Computed values

## bare Si(001)-2×1 surface, neutral Ge atom on Si's site, in-plane supercell area 2.36 nm²
rev-vdW-DF2//r2SCAN+rVV10 results
remark: r2SCAN+rVV10 missed its lab check
segregation energy from the ninth to the sixth atomic layer, negative if favourable: 0.00 eV

## bromine-passivated silicon (001) surface with 2×1 periodicity, neutral As atom on Si's site, in-plane supercell area 2.36 nm²
r2SCAN+rVV10 results
remark: this method missed its lab check
segregation energy from the ninth to the sixth atomic layer, negative if favourable: 0.01 eV
segregation energy from the ninth atomic layer to the top atomic layer, with that site's Br gone to the gas as ½ Br2 (negative if favourable): 0.42 eV

## clean Si(001)-(2×1) modelled with a four-dimer supercell, neutral Sb atom on Si's site, in-plane supercell area 1.18 nm²
r2SCAN+rVV10 results
remark: this method missed its lab check
segregation energy from the ninth to the sixth atomic layer, negative if favourable: -0.23 eV

## chlorine-passivated germanium (001) surface with 2×1 periodicity, neutral Ga atom on Ge's site, in-plane supercell area 1.28 nm²
rev-vdW-DF2//r2SCAN+rVV10 results
remark: r2SCAN+rVV10 missed its lab check
segregation energy from the ninth to the sixth atomic layer, negative if favourable: 0.00 eV
segregation energy from the ninth atomic layer to the top atomic layer, with that site's Cl gone to the gas as ½ Cl2 (negative if favourable): 1.80 eV

## chlorine-passivated germanium (001) surface with 2×1 periodicity, neutral In atom on Ge's site, in-plane supercell area 1.28 nm²
RPBE//r2SCAN+rVV10 results
remark: r2SCAN+rVV10 missed its lab check
segregation energy from the ninth to the sixth atomic layer, negative if favourable: -0.02 eV
segregation energy from the ninth atomic layer to the top atomic layer, with that site's Cl gone to the gas as ½ Cl2 (negative if favourable): 1.13 eV

## bare Ge(001)-2×1 surface, neutral Al atom on Ge's site, in-plane supercell area 1.28 nm²
RPBE//r2SCAN+rVV10 results
remark: r2SCAN+rVV10 missed its lab check; may include the trapping of the dopant's carrier
segregation energy from the ninth to the sixth atomic layer, negative if favourable: -0.02 eV

## bromine-passivated silicon (001) surface with 2×1 periodicity, neutral C atom on Si's site, in-plane supercell area 2.36 nm²
r2SCAN+rVV10 results
remark: this method missed its lab check
segregation energy from the ninth to the sixth atomic layer, negative if favourable: -0.03 eV

## Br-covered Si(001)-2×1, neutral P atom on Si's site, 2.36 nm² cell
r2SCAN+rVV10 results
remark: this method missed its lab check
segregation energy from the ninth to the sixth atomic layer, negative if favourable: 0.00 eV
segregation energy from the ninth atomic layer to the top atomic layer, with that site's Br gone to the gas as ½ Br2 (negative if favourable): 0.64 eV

## clean Ge(001)-2×1, neutral Sb atom on Ge's site, 1.28 nm² cell
RPBE//r2SCAN+rVV10 results
remark: r2SCAN+rVV10 missed its lab check
segregation energy from the ninth to the sixth atomic layer, negative if favourable: -0.15 eV

## H-covered Si(001)-2×1, strained by −1.5% in its plane, neutral Sn atom on Si's site, 2.29 nm² cell
HSE06-D3(BJ)//r2SCAN+rVV10 results
remark: r2SCAN+rVV10 missed its lab check
segregation energy from the ninth atomic layer to the sixth atomic layer (negative if favourable): 0.00 eV

## chlorine-passivated silicon (001) surface with 2×1 periodicity, neutral Pb atom on Si's site, in-plane supercell area 2.36 nm²
ωB97M-V//r2SCAN+rVV10 results
remark: r2SCAN+rVV10 missed its lab check
segregation energy from the ninth to the sixth atomic layer, negative if favourable: -0.01 eV

## adsorbate-free Ge(001)-(2×1) strained biaxially by −3.0% in the surface plane, neutral P atom on Ge's site, in-plane supercell area 1.20 nm²
HSE06-D3(BJ)//r2SCAN+rVV10 results
remark: r2SCAN+rVV10 missed its lab check
segregation energy from the ninth to the sixth atomic layer, negative if favourable: -0.20 eV

## hydrogen-passivated germanium (001) surface with 2×1 periodicity, neutral Sn atom on Ge's site, in-plane supercell area 1.28 nm²
RPBE//r2SCAN+rVV10 results
remark: r2SCAN+rVV10 missed its lab check
segregation energy from the ninth to the sixth atomic layer, negative if favourable: -0.01 eV

## chlorine-passivated germanium (001) surface with 2×1 periodicity, neutral As atom on Ge's site, in-plane supercell area 1.28 nm²
RPBE//r2SCAN+rVV10 results
remark: r2SCAN+rVV10 missed its lab check
segregation energy from the ninth to the sixth atomic layer, negative if favourable: -0.10 eV
segregation energy from the ninth atomic layer to the top atomic layer, with that site's Cl gone to the gas as ½ Cl2 (negative if favourable): 0.20 eV

## chlorine-passivated silicon (001) surface with 2×1 periodicity, neutral Al atom on Si's site, in-plane supercell area 2.36 nm²
rev-vdW-DF2//r2SCAN+rVV10 results
remark: r2SCAN+rVV10 missed its lab check
segregation energy from the ninth to the sixth atomic layer, negative if favourable: -0.02 eV
segregation energy from the ninth atomic layer to the top atomic layer, with that site's Cl gone to the gas as ½ Cl2 (negative if favourable): 1.42 eV